Calculated properties

DFT (LDA) run on stack of α-In2Se3-type Ga2Se3 (fourfold side down), α-In2Se3-type Ga2Se3 (fourfold side up) and α-In2Se3-type Ga2Se3 (fourfold side down) (bottom to top) in AbBcA BaCcB CaAbC stacking, stacking sequence read from the bottom up, capital letters denote anions (remark: not checked against measurements) finished: VBM relative to the vacuum level above = -6.116 eV, energy of the conduction band bottom with the top-side vacuum level set to zero = -5.427 eV
HSE06 on r2SCAN+rVV10 geometries run on untwisted double-layer WS2 with staggered AbA BcB stacking order, under 1 GPa of vertical compressive stress, atomic planes lettered upward, capitals mark anions (remark: not checked against measurements) finished: valence band maximum at the Γ point with respect to the top-surface vacuum level = -5.694 eV, layer 1 character of the valence-band maximum (bottom layer = 1) = 46 %, layer 2 character of the valence-band maximum (bottom layer = 1) = 54 %, energy of the conduction band bottom at K with the top-side vacuum level set to zero = -3.880 eV, proportion of the conduction-band-edge state localised in layer 1 from the bottom = 100 %, proportion of the conduction-band-edge state localised in layer 2 from the bottom = 0.00 %
HSE06 on r2SCAN+rVV10 geometries run on a 5-layer stack of BN in Ab Ca Bc Ca Ac stacking, sites lettered from the bottom, anions in capitals (remark: not checked against measurements) finished: highest valence-band energy minus the top-side vacuum energy, at 0.98 of the way from the Γ point to the K point = -6.556 eV, layer 1 character of the valence-band maximum (bottom layer = 1) = 0.00 %, layer 2 character of the valence-band maximum (bottom layer = 1) = 4 %, layer 3 character of the valence-band maximum (bottom layer = 1) = 93 %, layer 4 character of the valence-band maximum (bottom layer = 1) = 3 %, layer 5 character of the valence-band maximum (bottom layer = 1) = 0.00 %
HSE06 on r2SCAN+rVV10 geometries run on bilayer of GaSe-type In2SSe (Se-In-In-S from the bottom) on InSe in AbbA BaaB stacking, bottom-up stacking notation, uppercase anions, strained into a commensurate 1×1 cell (remark: not checked against measurements) finished: highest valence-band energy minus the top-side vacuum energy, at 0.19 of the way from the Γ point to the K point = -6.430 eV, layer 1 character of the valence-band maximum (bottom layer = 1) = 50 %, layer 2 character of the valence-band maximum (bottom layer = 1) = 50 %, CBM energy at the Γ point referenced to the top-surface vacuum level = -4.476 eV, proportion of the conduction-band-edge state localised in layer 1 from the bottom = 34 %, proportion of the conduction-band-edge state localised in layer 2 from the bottom = 66 %
DFT (LDA) run on single CuInP2S6-type layer of CuInP2S6, +4% equibiaxial strain, geometry optimization from a polar initial guess, dipole moment upward (remark: not checked against measurements) finished: VBM relative to the vacuum level above = -6.130 eV, energy of the conduction band bottom with the top-side vacuum level set to zero = -4.771 eV
rev-vdW-DF2 with spin-orbit coupling run on untwisted double-layer WSe2 with staggered AbA BcB stacking order, under 1 GPa of vertical compressive stress, atomic planes lettered upward, capitals mark anions (remark: not checked against measurements) finished: valence-band maximum (VBM) at K vs. vacuum above the slab = -5.089 eV, layer 1 character of the valence-band maximum (bottom layer = 1) = 1 %, layer 2 character of the valence-band maximum (bottom layer = 1) = 99 %, conduction band minimum at 0.56 of the way along Γ–K relative to the top vacuum level = -4.024 eV, proportion of the conduction-band-edge state localised in layer 1 from the bottom = 62 %, proportion of the conduction-band-edge state localised in layer 2 from the bottom = 38 %
rev-vdW-DF2 with spin-orbit coupling run on a bilayer of α-In2Se3-type In2S3 (fourfold side up) on α-In2Se3-type In2S3 (fourfold side down) in AbBcA CaBbC stacking, sites lettered from the bottom, anions in capitals (remark: not checked against measurements) finished: highest valence-band energy minus the top-side vacuum energy, at 0.37 of the way from the Γ point to the K point = -5.667 eV, layer 1 character of the valence-band maximum (bottom layer = 1) = 50 %, layer 2 character of the valence-band maximum (bottom layer = 1) = 50 %, CBM energy at the Γ point referenced to the top-surface vacuum level = -4.751 eV, proportion of the conduction-band-edge state localised in layer 1 from the bottom = 50 %, proportion of the conduction-band-edge state localised in layer 2 from the bottom = 50 %
rev-vdW-DF2 with spin-orbit coupling run on bilayer of PtSSe (S-Pt-Se from the bottom) on H-MoTe2 in AbA CaB stacking, bottom-up stacking notation, uppercase anions, strained into a commensurate 1×1 cell (remark: not checked against measurements) finished: valence-band maximum (VBM) at K vs. vacuum above the slab = -4.677 eV, layer 1 character of the valence-band maximum (bottom layer = 1) = 94 %, layer 2 character of the valence-band maximum (bottom layer = 1) = 6 %, conduction band minimum at 0.73 of the way along Γ–K relative to the top vacuum level = -4.398 eV, proportion of the conduction-band-edge state localised in layer 1 from the bottom = 5 %, proportion of the conduction-band-edge state localised in layer 2 from the bottom = 95 %